Computed values

With HSE06, we obtain for a Pt atom occupying a Ge lattice site in rutile GeO2 (charge +1, spin 1/2, about D2h symmetry, nucleus: Pt with 6 O at 1.91 to 1.95 Å, part of the defect and with the most spin) (remark: transition-metal guests' couplings missed their lab check; much of the isotropic part may be the PAW potential's error; the orbital term is left out, and may be large) an isotropic ¹⁹⁵Pt hyperfine coupling a of -568 MHz.
With DD-PBE0 on HSE06 geometries, we obtain for an In substitutional complexed with a Pt substitutional in diamond cubic Si (Fd-3m) (charge 0, spin 1/2, about Cs symmetry, nucleus: Pt with 3 Si at 2.32 to 2.34 Å and 1 In at 2.63 Å, part of the defect, 2.34 Å from the atom with the most spin) (remark: transition-metal guests' couplings missed their lab check; much of the isotropic part may be the PAW potential's error; the orbital term is left out, and may be large) an isotropic ¹⁹⁵Pt hyperfine coupling a of -201 MHz.